1. a-GaZnO (Ga:Zn = 2:1), O atom (bonded to 2 Ga and 1 Zn; 3.72 Å from the defect) at an O vacancy holding two H (charge 0; as two H on metals; the missing O was bonded to 2 Ga and 1 Zn; nearest metals Ga at 1.7 Å, Ga at 1.9 Å, Zn at 2.0 Å, Zn at 3.0 Å and Ga at 3.1 Å): LAK on r2SCAN geometries (remark: such values missed their lab check; a learned potential made the glass) nuclear quadrupole coupling constant C_Q of ¹⁷O 5.38 MHz